According to r2SCAN+rVV10, Mg2NiCu (P4/mmm) has an E_form of -0.05 eV atom⁻¹.
According to HLE16, Sr₂ZnO₂Cl₂ (No. 12) has a conduction-band effective mass of 0.59 mₑ.